DFT results

- gas-phase reaction [ZnMe(NMe2)]2 → 2 ZnMe(NMe2): a collision-limit estimate on r2SCAN-D4//PBE0-D3(BJ) (remark: not checked against measurements) log10(k∞,max/s⁻¹) at 200 °C 5.1, log10(k∞,max/s⁻¹) at 300 °C 7.4, log10(k∞,max/s⁻¹) at 400 °C 9.0
- gas-phase reaction Bi(tBu)Cl2 → BiCl2 + tBu: a collision-limit estimate on CCSD(T)//PBE0-D3(BJ) (remark: not checked against measurements) log10(k∞,max/s⁻¹) at 200 °C -2.1, log10(k∞,max/s⁻¹) at 300 °C 1.8, log10(k∞,max/s⁻¹) at 400 °C 4.5
- gas-phase reaction ReH(CO)5 → ReH(CO)4 + CO: a collision-limit estimate on ωB97M(2)//PBE0-D3(BJ) (remark: not checked against measurements) log10(k∞,max/s⁻¹) at 200 °C -3.7, log10(k∞,max/s⁻¹) at 300 °C 0.2, log10(k∞,max/s⁻¹) at 400 °C 3.0
- the gas-phase reaction SnCl2(NHMe2) → SnCl2 + HNMe2: a collision-limit estimate on CCSD(T)//PBE0-D3(BJ) (remark: not checked against measurements) log10(k∞,max/s⁻¹) at 200 °C 6.0, log10(k∞,max/s⁻¹) at 300 °C 8.1, log10(k∞,max/s⁻¹) at 400 °C 9.7
- gas-phase reaction SiH3F → SiH3 + F: a collision-limit estimate on r2SCAN-D4//PBE0-D3(BJ) (remark: not checked against measurements) log10(k∞,max/s⁻¹) at 200 °C -49.8, log10(k∞,max/s⁻¹) at 300 °C -38.1, log10(k∞,max/s⁻¹) at 400 °C -29.9
- gas-phase reaction RhCl(CO)2 → RhCl(CO) + CO: a collision-limit estimate on r2SCAN-D4//PBE0-D3(BJ) (remark: not checked against measurements; spin-orbit coupling is treated only roughly) log10(k∞,max/s⁻¹) at 200 °C -7.3, log10(k∞,max/s⁻¹) at 300 °C -3.0, log10(k∞,max/s⁻¹) at 400 °C 0.0
- the gas-phase reaction CaI2 → CaI + I: a collision-limit estimate on PBE0-D3(BJ) (remark: not checked against measurements) log10(k∞,max/s⁻¹) at 200 °C -22.3, log10(k∞,max/s⁻¹) at 300 °C -15.6, log10(k∞,max/s⁻¹) at 400 °C -10.8
- gas-phase reaction AlCl2(iPr-amd) → AlCl2 + iPr-amd, iPr-amd: N,N'-diisopropylacetamidinato: a collision-limit estimate on r2SCAN-D4//PBE0-D3(BJ) (remark: not checked against measurements) log10(k∞,max/s⁻¹) at 200 °C -34.9, log10(k∞,max/s⁻¹) at 300 °C -25.2, log10(k∞,max/s⁻¹) at 400 °C -18.4
- gas-phase reaction CHBr3 → CHBr2 + Br: a collision-limit estimate on r2SCAN-D4//PBE0-D3(BJ) (remark: not checked against measurements) log10(k∞,max/s⁻¹) at 200 °C -8.2, log10(k∞,max/s⁻¹) at 300 °C -3.7, log10(k∞,max/s⁻¹) at 400 °C -0.6
- gas-phase reaction Nb(NtBu)(OH)3 → Nb(NtBu)(OH)2 + OH: a collision-limit estimate on PBE0-D3(BJ) (remark: not checked against measurements) log10(k∞,max/s⁻¹) at 200 °C -33.9, log10(k∞,max/s⁻¹) at 300 °C -24.7, log10(k∞,max/s⁻¹) at 400 °C -18.2
- gas-phase reaction WMe5 → WMe4 + Me: a collision-limit estimate on ωB97M-V//PBE0-D3(BJ) (remark: not checked against measurements) log10(k∞,max/s⁻¹) at 200 °C -0.5, log10(k∞,max/s⁻¹) at 300 °C 2.7, log10(k∞,max/s⁻¹) at 400 °C 5.0
- gas-phase reaction YCl3(SMe2) → YCl3 + Me2S: a collision-limit estimate on CCSD(T)//PBE0-D3(BJ) (remark: not checked against measurements) log10(k∞,max/s⁻¹) at 200 °C 4.0, log10(k∞,max/s⁻¹) at 300 °C 6.4, log10(k∞,max/s⁻¹) at 400 °C 8.1
- gas-phase reaction [Mg(CF3)2]2 → 2 Mg(CF3)2: a collision-limit estimate on r2SCAN-D4//PBE0-D3(BJ) (remark: not checked against measurements; a species has a lower, rearranged form) log10(k∞,max/s⁻¹) at 200 °C -3.4, log10(k∞,max/s⁻¹) at 300 °C 0.5, log10(k∞,max/s⁻¹) at 400 °C 3.1
- gas-phase reaction Mo(CO)5(CNMe) → Mo(CO)4(CNMe) + CO, CNMe: methyl isocyanide: a collision-limit estimate on CCSD(T)//PBE0-D3(BJ) (remark: not checked against measurements) log10(k∞,max/s⁻¹) at 200 °C 1.8, log10(k∞,max/s⁻¹) at 300 °C 4.9, log10(k∞,max/s⁻¹) at 400 °C 7.0
- the gas-phase reaction SnCl3(NHiPr) → SnCl3 + NHiPr: a collision-limit estimate on CCSD(T)//PBE0-D3(BJ) (remark: not checked against measurements) log10(k∞,max/s⁻¹) at 200 °C -11.7, log10(k∞,max/s⁻¹) at 300 °C -6.1, log10(k∞,max/s⁻¹) at 400 °C -2.2
- gas-phase reaction SnH2Me2 → SnH2Me + Me: a collision-limit estimate on r2SCAN-D4//PBE0-D3(BJ) (remark: not checked against measurements) log10(k∞,max/s⁻¹) at 200 °C -10.7, log10(k∞,max/s⁻¹) at 300 °C -5.6, log10(k∞,max/s⁻¹) at 400 °C -2.1
- the gas-phase reaction ZnCl2(NH3) → ZnCl2 + NH3: a collision-limit estimate on CCSD(T)//PBE0-D3(BJ) (remark: not checked against measurements) log10(k∞,max/s⁻¹) at 200 °C 5.7, log10(k∞,max/s⁻¹) at 300 °C 7.3, log10(k∞,max/s⁻¹) at 400 °C 8.5
- gas-phase reaction RhCp(CO)(PEt3) → RhCp(CO) + PEt3: a collision-limit estimate on CCSD(T)//PBE0-D3(BJ) (remark: not checked against measurements; a ground state's spin is unsure) log10(k∞,max/s⁻¹) at 200 °C -9.9, log10(k∞,max/s⁻¹) at 300 °C -4.7, log10(k∞,max/s⁻¹) at 400 °C -1.0
- the gas-phase reaction Zr(iBu)(NMe2)3 → Zr(NMe2)3 + iBu: a collision-limit estimate on ωB97M-V//PBE0-D3(BJ) (remark: not checked against measurements) log10(k∞,max/s⁻¹) at 200 °C -12.9, log10(k∞,max/s⁻¹) at 300 °C -7.1, log10(k∞,max/s⁻¹) at 400 °C -3.0
- the gas-phase reaction AuMe(vtms) → AuMe + SiMe3(vinyl), vtms: vinyltrimethylsilane: a collision-limit estimate on r2SCAN-D4//PBE0-D3(BJ) (remark: not checked against measurements) log10(k∞,max/s⁻¹) at 200 °C 3.1, log10(k∞,max/s⁻¹) at 300 °C 5.7, log10(k∞,max/s⁻¹) at 400 °C 7.5
- gas-phase reaction In(dmp) → In + dmp, dmp: 3-dimethylaminopropyl: a collision-limit estimate on ωB97M-V//PBE0-D3(BJ) (remark: not checked against measurements; spin-orbit coupling is treated only roughly) log10(k∞,max/s⁻¹) at 200 °C -9.3, log10(k∞,max/s⁻¹) at 300 °C -4.6, log10(k∞,max/s⁻¹) at 400 °C -1.4
- the gas-phase reaction ZrCl3(NMe2) → ZrCl2(NMe2) + Cl: a collision-limit estimate on ωB97M-V//PBE0-D3(BJ) (remark: not checked against measurements) log10(k∞,max/s⁻¹) at 200 °C -37.1, log10(k∞,max/s⁻¹) at 300 °C -27.7, log10(k∞,max/s⁻¹) at 400 °C -21.1
- gas-phase reaction SiF3I → SiF3 + I: a collision-limit estimate on ωB97M(2)//PBE0-D3(BJ) (remark: not checked against measurements) log10(k∞,max/s⁻¹) at 200 °C -19.6, log10(k∞,max/s⁻¹) at 300 °C -13.3, log10(k∞,max/s⁻¹) at 400 °C -8.8
- gas-phase reaction Rh(C5Me5)(chd) → Rh(C5Me5) + chd, chd: 1,3-cyclohexadiene: a collision-limit estimate on PBE0-D3(BJ) (remark: not checked against measurements) log10(k∞,max/s⁻¹) at 200 °C -17.4, log10(k∞,max/s⁻¹) at 300 °C -10.7, log10(k∞,max/s⁻¹) at 400 °C -6.1
- the gas-phase reaction AlMeCl2(NHMe2) → AlMeCl2 + HNMe2: a collision-limit estimate on CCSD(T)//PBE0-D3(BJ) (remark: not checked against measurements) log10(k∞,max/s⁻¹) at 200 °C 1.3, log10(k∞,max/s⁻¹) at 300 °C 4.3, log10(k∞,max/s⁻¹) at 400 °C 6.4
- gas-phase reaction HfCl3I → HfCl3 + I: a collision-limit estimate on CCSD(T)//PBE0-D3(BJ) (remark: not checked against measurements) log10(k∞,max/s⁻¹) at 200 °C -22.7, log10(k∞,max/s⁻¹) at 300 °C -15.8, log10(k∞,max/s⁻¹) at 400 °C -11.1
- gas-phase reaction InBr3(PMe3) → InBr3 + PMe3: a collision-limit estimate on ωB97M-V//PBE0-D3(BJ) (remark: not checked against measurements) log10(k∞,max/s⁻¹) at 200 °C 3.2, log10(k∞,max/s⁻¹) at 300 °C 5.8, log10(k∞,max/s⁻¹) at 400 °C 7.7
- gas-phase reaction GeH2(NMe2)2 → GeH2(NMe2) + NMe2: a collision-limit estimate on r2SCAN-D4//PBE0-D3(BJ) (remark: not checked against measurements) log10(k∞,max/s⁻¹) at 200 °C -8.2, log10(k∞,max/s⁻¹) at 300 °C -3.2, log10(k∞,max/s⁻¹) at 400 °C 0.2
- gas-phase reaction HfCl3(OH) → HfCl3 + OH: a collision-limit estimate on ωB97M(2)//PBE0-D3(BJ) (remark: not checked against measurements) log10(k∞,max/s⁻¹) at 200 °C -44.0, log10(k∞,max/s⁻¹) at 300 °C -33.4, log10(k∞,max/s⁻¹) at 400 °C -25.9
- gas-phase reaction GeMe2Cl2 → GeMeCl2 + Me: a collision-limit estimate on ωB97M(2)//PBE0-D3(BJ) (remark: not checked against measurements) log10(k∞,max/s⁻¹) at 200 °C -18.7, log10(k∞,max/s⁻¹) at 300 °C -12.2, log10(k∞,max/s⁻¹) at 400 °C -7.6
- gas-phase reaction [Mg(NHtBu)2]2 → 2 Mg(NHtBu)2: a collision-limit estimate on r2SCAN-D4//PBE0-D3(BJ) (remark: not checked against measurements) log10(k∞,max/s⁻¹) at 200 °C -7.1, log10(k∞,max/s⁻¹) at 300 °C -2.1, log10(k∞,max/s⁻¹) at 400 °C 1.4
- gas-phase reaction SiCl3(StBu) → SiCl3 + StBu: a collision-limit estimate on CCSD(T)//PBE0-D3(BJ) (remark: not checked against measurements) log10(k∞,max/s⁻¹) at 200 °C -20.5, log10(k∞,max/s⁻¹) at 300 °C -13.5, log10(k∞,max/s⁻¹) at 400 °C -8.5